fluorinated monoclinic HfO2(-111), with 18.3 F per nm², surface Hf atom (bonded to 4 F and 4 O; 2.3 Å below the adsorbate-free surface's top heavy atom) beside intact adsorbed iPrOH, coverage 0.76 per nm²
functional: r2SCAN ΔSCF on r2SCAN+rVV10 geometries
remark: its lab check passed, but had no case like this; the surface is metastable, as it has a lower form; a bond of the surface opens; less sure for a transition metal in a compound
Hf 4f7/2 binding energy shift relative to the substrate peak: 1.04 eV
initial-state Hf 4f7/2 chemical shift referenced to the substrate signal: 0.74 eV
final-state relaxation term in BE(Hf 4f7/2) − BE(substrate Hf 4f7/2): 0.30 eV